1. amorphous Si3N4 with 4.3×10¹⁴ cm⁻² NH2 and 4.3×10¹⁴ cm⁻² NH, reaction N-H* + MoO2Cl2 → N-MoO2Cl* + HCl at a full inhibitor layer of octylphosphonic acid (bound by OctPO3H2 + NH2* → PC8H18O3* + NH3; 4.3 per nm²), 1.16 nm² cell: rev-vdW-DF2//r2SCAN+rVV10 (remark: not checked against measurements; its edge-sharing tetrahedra may be unusually reactive; one patch of a glass that a learned potential made; other bonds change too; the slab has a lower form) reaction energy between isolated reactants and isolated products 0.84 eV
2. bare TiN(100), reaction MoCl5 → MoCl4* + Cl* at a full inhibitor layer of phenylphosphonic acid (bound by PhPO3H2 → PC6H6O3* + ½ H2; 4.5 per nm²), 1.78 nm² cell, gas at 10 Pa: transition-state theory on optB88-vdW//r2SCAN+rVV10 (remark: not checked against measurements; a product has no bond to the surface, and might desorb; each molecule is taken to wait as the bound ion; from a constrained structure, not a true saddle; the top may be a constrained point on the way into the layer; with estimated vibrations) common logarithm of the rate coefficient for the reverse process (per second) at 400 °C 1.4
3. amorphous SiO2 with 4.1 OH per nm², MoO2Cl2 adsorbed on a full inhibitor layer of benzoic acid (bound by PhCOOH + OH* → C7H5O2* + H2O; 3.4 per nm²), less one molecule per cell,, 1.45 nm² cell: r2SCAN+rVV10 (remark: not checked against measurements; one patch of a glass that a learned potential made; the slab has a lower form) molecular adsorption energy (negative if bound) -0.95 eV
4. a-HfO2 (6.7 OH/nm²), reaction O-H* + SiMe2(C2H4CF3)(NMe2) → O-SiMe2(C2H4CF3)* + HNMe2 (SiMe2(C2H4CF3)(NMe2) = (dimethylamino)dimethyl(3,3,3-trifluoropropyl)silane), 1.19 nm² cell: optB88-vdW//r2SCAN+rVV10 (remark: not checked against measurements; one patch of a glass that a learned potential made) reaction energy between isolated reactants and isolated products -1.40 eV
5. Ru (0001), bare, bis(ethylcyclopentadienyl)ruthenium adsorbed on a full inhibitor layer of octylphosphonic acid (bound by OctPO3H2 → PC8H18O3* + ½ H2; 5.7 per nm²), 1.57 nm² cell: r2SCAN+rVV10 (remark: not checked against measurements; includes a rearrangement of the surface) molecular adsorption energy (negative if bound) -0.46 eV
6. Cu (111), bare, reaction [C4H10O3P]* + HfI4 → I* + [C4H10O3P]HfI3* at a full inhibitor layer of butylphosphonic acid (bound by BuPO3H2 → PC4H10O3* + ½ H2; 5.4 per nm²), less one molecule per cell,, 1.48 nm² cell, gas at 10 Pa: transition-state theory on optB88-vdW//r2SCAN+rVV10 (remark: not checked against measurements; a lower path may exist; from a constrained structure, not a true saddle; the reference layer relaxed to a lower form; the top may be a constrained point on the way into the layer; with estimated vibrations) activation energy for reaction out of the adsorbed state from the Arrhenius equation at 250 °C 2.30 eV, log10 of the rate constant from the adsorbed state in s⁻¹ at 250 °C -9.1, common logarithm of the rate coefficient for the reverse process (per second) at 250 °C -7.9, log10 of the reaction probability per impingement at T = 250 °C -22.9
7. bare W(110), MoF6 adsorbed on a full inhibitor layer of butylphosphonic acid (bound by BuPO3H2 → PC4H10O3* + ½ H2; 5.4 per nm²), 1.48 nm² cell: transition-state theory on optB88-vdW//r2SCAN+rVV10 (remark: not checked against measurements; each molecule is taken to wait as the bound ion; the adsorbed precursor is ionized, so this holds only at about one per cell; with estimated vibrations) Arrhenius activation energy E_a,des for desorption of the intact molecule, T = 400 °C 1.82 eV, decadic logarithm of the molecular desorption rate constant in s⁻¹ at 250 °C -2.3, decadic logarithm of the molecular desorption rate constant in s⁻¹ at 400 °C 1.7, decadic logarithm of the molecular desorption rate constant in s⁻¹ at 550 °C 4.1
8. Mo(110)-(2×1)-O (0.5 ML, threefold hollow sites), reaction [C4H9S]* + MoCl5 → Cl* + [C4H9S]MoCl4 at a full inhibitor layer of butanethiol (bound by BuSH → C4H9S* + ½ H2; 5.0 per nm²), 1.82 nm² cell: optB88-vdW//r2SCAN+rVV10 (remark: not checked against measurements) adsorbed-product state energy with respect to the isolated reactants -1.61 eV